DFT results

Crystal; Symmetry; Theory; Remark; Energy of mixing from Bi2O2Se and Sc2O2Se in the I4/mmm structure [meV/atom]
ScBiO2Se; Cmcm; PBE; doubtful: the cell and its end members may not have kept one structure; 33.55